HfTiS4 (#7) / HSE06 / calculated band gap: 1.37 eV
InGa4As5 (100) (#82), slab thickness = 4.6 Å / HSE06 / calculated band gap: 1.00 eV [experiment: Ga0.8In0.2As (alloy, F-43m): band gap = 1.13 eV (film, 300 K, direct; epitaxial single crystal on (100) GaAs, n = 1e17-1e18 cm-3, electroreflectance)]